DFT results

* CH3OH adsorbed on Ru(0001) precovered with 1.3 cod per nm², 1.59 nm² cell, cod: 1,5-cyclooctadiene: rev-vdW-DF2 minimum adsorbate–surface O–Ru distance 2.30 Å, d(C–H) in the adsorbate 1.10 Å, d(C–O) in the adsorbate 1.45 Å, d(O–H) in the adsorbate 0.99 Å
* clean Si(001)-2×1, band of the wag of H bonded to Ge and Si (mixed with the torsion of GeH2 bonded to Ge; one mode per cell) at the reacting site after the step Ge2H6(g) → Ge2H5* + H* (at neighbouring atoms of two dimers in one row (bare Si and bare Ge)), 2.4 nm² cell: rev-vdW-DF2 (remark: the product may have lower forms) ν̃_harm 736 1/cm
* monoclinic hafnium oxide in P21/c, pair made of O-site F and Hf-site In, on O bonded to 3 Hf at 2.08 Å on average, magnetization 1 μB per cell at charge -1 and 0 μB per cell at charge -2: HISS (remark: one charge is never the lowest (negative U); it has rearranged away from the named sites; this method missed its lab check) double acceptor level (-/2-) above Ev 5.32 eV, double acceptor level (-/2-) below Ec 1.26 eV
* amorphous indium gallium zinc oxide with an atomic ratio of In:Ga:Zn = 3:2:1, O atom (bonded to 1 In and 2 Ga; 2.58 Å from the defect) at interstitial H (charge -1; as a hydroxyl; nearest metals Zn at 2.4 Å, Ga at 2.4 Å, Ga at 2.5 Å, Ga at 2.7 Å and In at 2.9 Å): DFT (r2SCAN) (remark: such values missed their lab check; a learned potential made the glass; metals trap two of the electrons, and in HSE06 such forms are almost never as stable as charge +1; includes a lasting rearrangement of the glass) ¹⁷O C_Q 3.80 MHz, quadrupolar asymmetry parameter ηQ 0.55